Calculated properties

Q: What does PBE0-D3(BJ)/SMD//B3LYP-D4 give for the Si–O bond-breaking reaction between the F⁻ ion and SiH3-OH under aqueous conditions (3 additional explicit water molecules, 1 M etchant, associative mechanism) (remark: this method missed its lab check; no saddle was found, so a constrained structure stands in for it)?
A: The Gibbs energy of the Si–O cleavage/H-transfer transition state TS2 at 25 °C relative to the reactants at infinite separation is 80.8 kJ/mol.

Task: estimate the RPBE//rev-vdW-DF2 result for SiH3I adsorbed on Cu(111) (remark: the same calculation in rev-vdW-DF2 missed its lab check).
Answer: chemisorption or physisorption energy (negative if bound) 0.35 eV and reaction energy to form it from the gases SiH4, HI and H2 -0.26 eV

Task: estimate the r2SCAN+rVV10 result for initially bare Ir(100), after adsorbing 6.8 H per nm² (1.18 nm² cell) (remark: from a provisional projection).
Answer: average ICOHP of the H-Ir bonds for added H coordinated to 2 Ir -2.24 eV and mean hydrogen–iridium bond order (ICOBI) for added hydrogen bound to 2 Ir 0.32

Q: What does RPBE//rev-vdW-DF2 give for MoHCp(CO)3 adsorbed on Mo(110) (remark: the same calculation in rev-vdW-DF2 missed its lab check; some starts fell apart, so it may be short-lived)?
A: The chemisorption or physisorption energy (negative if bound) is -2.89 eV and the E_f (vs. Mo(s), CH4(g), H2O(g), H2(g)) is 9.29 eV.

Task: estimate the ωB97X-D3(BJ) result for the activated complex of the gas-phase reaction in which SiH4 silylates ZrCl4 to yield Zr(SiH3)Cl3 and HCl (on the S = 0 spin surface).
Answer: distance between the H and Cl atoms of the bond being made 1.38 Å and MBO(H···Cl) for the bond being formed 0.68

Task: estimate the LDA result for SrSnO3 perovskite (single-domain (110) film, +2% biaxial epitaxial strain, Pnma, apc ≤ bpc, at 0 K and constant strain) (remark: not checked against measurements).
Answer: lowest eigenvalue of ε(0) 15.6, intermediate principal static relative permittivity 16.2 and largest principal static dielectric constant 19.3

Task: estimate the HSE06-D3(BJ)//r2SCAN+rVV10 with a CCSD(T) cluster correction result for the reaction SnCl2(g) → SnCl2* (addition to dangling bonds; the Sn atom bridges the two sites) at two bonded surface atoms (bare Si and bare Si) on Si(110) surface with all other surface sites capped by H (periodic surface cell, 1.25 nm²) (remark: not checked against measurements; one of the step's bonds has already formed).
Answer: E_ads before reaction (negative = bound) -0.99 eV

Q: What does B2GP-PLYP-D3(BJ)//ωB97X-D3(BJ) give for the gas-phase dissociative electron attachment e⁻ + IrCp(py) → Ir(py)⁻ (as loosely held pieces) + Cp (py: pyridine) (remark: not checked against measurements; a ground state's spin is unsure)?
A: The 0 K thermochemical limit for the reaction is 4.96 eV.

Q: What does LAK on r2SCAN geometries give for an O atom (bonded to 1 In, 1 Ga and 1 Zn; 3.67 Å from the defect) at interstitial H (charge +1; as a hydroxyl; nearest metals Zn at 2.4 Å, In at 2.5 Å, Zn at 2.6 Å, Ga at 3.3 Å and Ga at 3.7 Å) in InGaZnO4 (amorphous, low density, 4.75 g/cm³) (remark: such values missed their lab check; a learned potential made the glass)?
A: The NQCC C_Q for ¹⁷O is 5.05 MHz.

Q: What does HSE give for a Ga dangling bond (backed by three N) with added F near the interface of Al2O3 on Al0.25Ga0.75N(0001) (0.8 Å inside Al0.25Ga0.75N from interface 1, Al2O3/Al0.25Ga0.75N on the (0001) Ga face) (remark: one site in one model; the passivant also bonds to other atoms)?
A: The total spin magnetic moment (q = 0) is 0.00 μB, the shortest bond distance from the F atom, to a neighbouring Ga, charge state 0 is 1.835 Å and the partial charge of the fluorine atom from intrinsic atomic orbitals, charge state 0 is -0.48 e.

Task: estimate the r²SCAN result for a suspended (111)-oriented film, 4.01 nm in thickness, of Al3 Sc1 (Pm-3m, cubic) (number of atomic layers: 17, T: 300 K, transport axis: [10-1]) (remark: not checked against measurements).
Answer: G_ball/W 21.4 G₀/nm, conductance per unit cross-section in the ballistic limit 0.414 ×10¹⁵ S/m², bulk-normalized ballistic conductance per area 0.724 and σ/σ_bulk (same constant τ) 0.505

Q: What does LDA give for wurtzite AlN with Ca on 12.5% of the cation sites and Ge on 12.5% of the cation sites (stress-free, one quasi-random Al36Ca6Ge6N48 cell) (remark: the same calculation in r2SCAN+rVV10 missed its lab check)?
A: The electromechanical coupling coefficient k_t² is 7.4 %.

Task: estimate the RPBE on rescaled PBEsol geometries result for the step edge parallel to [1-210] (vicinal tilt toward (10-10)) between (10-11) terraces of Ru (P6_3/mmc, hexagonal) (monolayer-high step on the unreconstructed (20-21) vicinal surface, 8.5 Å wide terraces with closely spaced top two planes, edge termination second lowest in PBEsol energy, with 6-fold coordinated Ru as its least coordinated atom) (remark: such dipoles came out smaller than the few measured ones).
Answer: dipole moment per step-edge period μ_step (positive for a work function decrease) 0.277 D

Q: What does HISS give for an O vacancy with added NH near the interface of amorphous SiO2 on amorphous InGaZnO4 (a-InGaZnO4 side of interface 1, d = 0.8 Å) (remark: one site in one model; a lower structure may be missing; not checked against measurements)?
A: The binding energy relative to an isolated NH radical (positive if bound) with the Fermi level at the conduction band minimum of amorphous InGaZnO4 is 5.67 eV.

Q: What does r²SCAN give for a free-standing wire, 0.73 nm across and running along [0001], of Os (P6_3/mmc, hexagonal) (13 atoms per unit cell, T = 300 K, transport along the wire axis, projected onto atomic spheres) (remark: magnetic here, unlike the bulk, perhaps spuriously; functionals differ widely on its moments; a lower magnetic state may have been missed)?
A: The fraction of the ballistic conductance carried by undercoordinated atoms is 94.0 %.

Q: What does r²SCAN give for an O atom (bonded to 4 In; 2.40 Å from the defect) at interstitial H (charge -1; as H on metal; nearest metals In at 1.9 Å, In at 1.9 Å, In at 2.7 Å, In at 2.7 Å and In at 3.4 Å) in amorphous In2O3 (remark: not checked against measurements; a learned potential made the glass; usually not the lowest form at this charge; includes a lasting rearrangement of the glass; without the cell's charged background, about 0.2 eV higher per unit of positive charge; with the core hole its sign may differ)?
A: The initial-state ΔBE(O 1s) vs. the O mean in the defect-free film is 0.40 eV and the initial-state O 1s core-level binding energy shift relative to the same atom in the defect-free structure is -0.14 eV.

Task: estimate the transition-state theory on optB88-vdW//r2SCAN+rVV10 result for Mo(CO)6 adsorbed on a full inhibitor layer of octylphosphonic acid (bound by OctPO3H2 → PC8H18O3* + ½ H2; 5.4 per nm²), less one molecule per cell, on clean (110) surface of tungsten (simulation cell cross-section 1.48 nm²) (remark: not checked against measurements; the reference layer relaxed to a lower form; with estimated vibrations).
Answer: Arrhenius activation energy for molecular desorption (250 °C) 0.60 eV, log10(k_des/s⁻¹) for molecular desorption at 150 °C 9.3, log10(k_des/s⁻¹) for molecular desorption at 250 °C 10.7 and log10(k_des/s⁻¹) for molecular desorption at 350 °C 11.6

Q: What does HSE06 + Boltzmann transport with a constant relaxation time give for Ca5Si3 (I4/mcm) (r2SCAN structure) (remark: the same calculation in r2SCAN missed its lab check on Hall coefficients for a constant mean free path; the structure isn't fully relaxed; its Fermi surface is small, so slight doping could change this greatly; the mean Hall coefficient's sign depends on the scattering that is assumed)?
A: The weak-field ordinary Hall coefficient at 295 K with the magnetic field along the a axis is -221 ×10⁻¹⁰ m³/C, the ordinary Hall resistivity per unit field ρH/B at 295 K for weak B along c (negative for electron-like conduction) is -356 ×10⁻¹⁰ m³/C and the 295 K ordinary Hall coeff. (low field, avg. over directions, − for electrons, + for holes) is -266 ×10⁻¹⁰ m³/C.

Q: What does ωB97X-D3(BJ) give for the gas-phase abstraction MoO2F2 + SiH3 → MoO2F + SiH3F?
A: The ΔrS(298 K, 1 bar) is 15.8 J/(mol K) and the zero-point energy difference (products minus reactants) is 7.3 kJ/mol.

Task: estimate the r²SCAN result for a Zn atom (bonded to 4 O; 2.91 Å from the defect) at interstitial H (charge -1; as a hydroxyl; nearest metals Zn at 2.3 Å, In at 2.6 Å, In at 2.8 Å, Zn at 2.9 Å and In at 2.9 Å) in a-InGaZnO (In:Ga:Zn = 5:1:6) (remark: not checked against measurements; a learned potential made the glass; it may ionize in a larger cell; metals trap two of the electrons, and in HSE06 such forms are almost never as stable as charge +1; without the cell's charged background, about 0.2 eV higher per unit of positive charge; with the core hole its sign may differ).
Answer: initial-state ΔBE(Zn 1s) vs. the Zn mean in the defect-free film -0.09 eV and initial-state Zn 1s core-level binding energy shift relative to the same atom in the defect-free structure 0.02 eV

Q: What does optB88-vdW//rev-vdW-DF2 give for SiCl3N(CH3)2 on Si-terminated TiSi(210) (b < c < a setting) (remark: the same calculation in rev-vdW-DF2 missed its lab check)?
A: The chemisorption or physisorption energy (negative if bound) is -1.00 eV and the formation energy w.r.t. CH4(g), NH3(g), SiH4(g), HCl(g) and H2(g) is -2.22 eV.

Q: What does r²SCAN give for the complex formed by Si-site B and a missing C atom (BSi–VC) in 4H-SiC (P6_3mc, hexagonal) (at the hexagonal C site and the quasi-cubic Si site, total magnetic moment 0 μB (charge +1) and 1 μB (charge 0), metastable state of charge +1) (remark: this method missed its lab check)?
A: The (0/+1) donor level above the valence band is 1.69 eV and the (0/+1) donor level below the conduction band is 0.92 eV.

Task: estimate the scalar-relativistic MP2 result for the Fe + Lu system (two neutral atoms in free space) (lowest potential curve found, separated-atom asymptote set to zero) (remark: not checked against measurements; far from CCSD(T), as second order isn't enough).
Answer: energy relative to the separated atoms at R = 1.2 Å 35.11 eV and energy relative to the separated atoms at R = 1.3 Å 17.65 eV

Task: estimate the PBEsol ΔSCF on HSE06 geometries result for an O atom (bonded to 2 Si at 1.66 to 1.67 Å with an angle of 141°; 0.1 Å into the amorphous HfO2 from the interface) in a stack of HfO2/Si(001) stack (remark: atoms' shifts narrowly missed their lab check; one small model of the interface).
Answer: ΔEB(O 1s) referenced to the average line position inside the a-HfO2 layer 0.89 eV, initial-state (IS) term of the O 1s core-level shift (CLS) with the mean line inside the amorphous HfO2 taken as zero 0.81 eV and core-hole screening contribution to the O 1s shift with respect to the average line in the interior of the amorphous HfO2 0.08 eV